Calculated properties

## Sr$_2$MgIn$_3$ in Cm
HSE06 hybrid DFT results
theoretical band-gap energy: 0.00 eV

## USb2O6 in P-3m1
HSE06 hybrid DFT results
theoretical band-gap energy: 2.40 eV

## Cd$_2$Al$_2$Se$_3$Te$_2$ in P$\bar{3}$m1, +3% biaxial strain in the (0001) plane, other dimensions held
rMS-RPBEl results
theoretical band-gap energy: 1.32 eV

## Co$_2$SiGe in Cm
r2SCAN meta-GGA results
theoretical band-gap energy: 0.00 eV

## V$_6$Ni$_3$Pt in Amm2, at 8 GPa
vdW-DF-C09 results
theoretical band-gap energy: 0.00 eV

## Ba$_4$NiAsO$_8$ in Cmmm
HSE06 hybrid DFT results
theoretical band-gap energy: 1.46 eV

## CsCrAs$_2$S$_7$ in C2, on the lattice of CsCrP2S7
HISS results
theoretical band-gap energy: 3.12 eV

## CoNi$_3$SiGe in P3m1, at 9 GPa
MS2 results
theoretical band-gap energy: 0.00 eV